Computed values

crystal  symmetry  case  method  remark  mean atomic volume [Å³ per atom]
NaAuSe  P4/nmm  -  MACE-MPA-0 (machine-learned potential)  -  22.7
Mo₃Al₅  P4/mmm  -  r²SCAN  -  15.1
NbMo₃S₇Se  Pm  +1.5% (001) biaxial strain  GFN1-xTB (tight binding)  doubtful: it relaxed to a cell whose proportions differ from the given one's by over 8%  18.0
Mg₂WB₆  P6/mmm  -1% (0001) biaxial strain  PBEsol  -  9.0